Computed values

| crystal | symmetry | case | lab value | method | remark | result |
|---|---|---|---|---|---|---|
| CdMg₅SeTe₅ | P31m, No. 157 | - | - | PET-OMat-S (machine-learned potential) | - | elastic stiffness coefficient c44 11.21 GPa; highest phonon frequency at q = 0 for the cell used in the calculation 257.1 cm-1; mixing enthalpy with respect to P31m Cd₆Te₅Se and P31m Mg₆Te₅Se 4.130 meV atom⁻¹; Poisson's ratio (Voigt–Reuss–Hill average) 0.342; longitudinal wave speed c_L in a polycrystal 3.691 km/s; transverse wave speed c_T in a polycrystalline solid 1.811 km/s |
| In5P3As2 | Cm | neutral P vacancy (site 1 of 2), 30-atom cell | - | DFT-PBEsol | doubtful | total spin magnetic moment of the cell 0.443 μB; largest local magnetic moment (spin contribution) 0.078 μB |
| cerium manganese germanide CeMn₂Ge₂ | I4/mmm, No. 139 | - | saturation moment per atom = 0.62 μB (ThCr2Si2 type, powder, 4.2 K, at 20 kOe, Faraday method) | DFT-PBEsol | - | net magnetization 0.8 Bohr magnetons per atom |
| LuNaSSe | I4₁md, No. 109 | (1 1 0) surface, 11.9 Å film | - | DFT-r2SCAN | - | surface energy σ 0.7 J/m² |
| ordered Sc₀.₈In₀.₂N | Immm, No. 71 | Hf_Sc center (site 2 of 2), 25% Hf | - | AM05 | - | theoretical widest gap in the density of states around E_F 0.396 eV; theoretical electronic gap between occupied and empty levels 0.000 eV |
| Al₂BInP₄ | P3m1, No. 156 | (11-20) surface, 3.8 Å film | - | DFT-PBEsol | - | valence band maximum below the vacuum level 5.2 eV |
| titanium platinum selenide TiPtSe₄ | P-3m1, No. 164 | - | - | PBE+D3(BJ) | - | cell length a 3.636 Å; c-axis lattice parameter 10.81 Å |
| In2Sb2Se3Te3 | Imm2 | - | - | DFT-PBE | - | density of states within about 0.4 eV of the Fermi energy 0.396 states/eV per atom |